We ran DFT (PBEsol) on metastable Al-terminated θ-CuAl2(001)/Ta-terminated WC-type TaN(0001) coincidence interface with S substituting for Cu (1.08 nm² of interface per solute atom, surface cell ratio 3:15, relative rotation 15°, residual TaN strain 0.1% / -3.7%) (remark: not checked against measurements; an idealized interface, with no sites tried inside the TaN; the clean interface may be only metastable) and found that its segregation energy from its most stable form, off the lattice sites beside an empty Cu site, in bulk CuAl2 (negative if bound) (most stable site) is -1.95 eV.